formula, symmetry, case, functional, work function [eV]
SrPtIn₄, Cmcm, (100)-oriented surface, r2SCAN, 3.87
AuSn₂P, R3̄m, (101̄7)-oriented surface, r2SCAN, 4.33
Sc₄SbS₃, R3̄m, (011̄8)-oriented surface, r²SCAN+rVV10, 3.15
B2 YRh, Pm-3m, (221) surface, LDA, 3.41
Pd₃Au₁₃, C2/m, (115̄)-oriented surface, r2SCAN, 5.21
CaMgPt₂P₂, P3̄m1, (111̄)-oriented surface, r2SCAN, 3.88
Sc₅O₇, C2/m, (201̄)-oriented surface, r2SCAN, 2.99
La₅CuAg₄, P4/mmm, (105)-oriented surface, r2SCAN, 3.01
Ti₄NbSiSb₂, I4/mcm, (100)-oriented surface, r2SCAN, 4.21
Ca₂ScPt₇As₃, I4̄m2, (116)-oriented surface, r²SCAN+rVV10, 4.57
TiVRe2, Fm-3m, (210) surface, r2SCAN, 4.20
ThW₂Si₂C, P4/mmm, (001)-oriented surface, r2SCAN, 3.04
MnCoGa, P3̄m1, (112̄0)-oriented surface, r2SCAN, 4.64
Ag₃AuCd, P2₁/m, (102)-oriented surface, r2SCAN, 4.45
Er₂Co₂Sn, Cmmm, (010)-oriented surface, r2SCAN, 4.13
Sr₃Pd₂Cu, Pnma, (201)-oriented surface, r2SCAN, 2.84